| crystal | space group | theory | energy relative to the I4mm order [meV/atom] |
|---|---|---|---|
| KLi4Rb3Te4 | P-1 | r2SCAN | -0.331 |